Crystal, System, Functional, Remark, Result
α-cristobalite SiO2(101) with 4.9 Q³ silanols/nm², "C atom (in C4H11NSi; bonded to 3 H and Si; one of 2 alike) of the adsorbed product of the step O-SiMe2(NMe2)* + H → O-SiMe2(NMeCH2)* + H2 (earlier: SiMe2(NMe2)2 binds at O-H and loses NMe2 as HNMe2), adsorption density 0.61 nm⁻²", HSE06 ΔSCF on r²SCAN+rVV10 geometries, not checked against measurements; the product may have lower forms, C 1s XPS chemical shift vs. C bonded to 3 H and one Si in gas-phase BDMADMS 0.38 eV
amorphous InGaZnO4 generated with a cooling rate of 3 K/ps, "Ga atom (bonded to 5 O; 3.76 Å from the defect) at interstitial H (charge -1; as a hydroxyl; nearest metals Ga at 2.4 Å, Zn at 2.5 Å, Ga at 2.5 Å, Zn at 2.7 Å and Zn at 2.8 Å)", r2SCAN, "such values missed their lab check; a learned potential made the glass; it may ionize in a larger cell; metals trap two of the electrons, and in HSE06 such forms are almost never as stable as charge +1; includes a lasting rearrangement of the glass", ⁷¹Ga quadrupole coupling constant (C_Q) -9.7 MHz; electric field gradient asymmetry parameter 0.58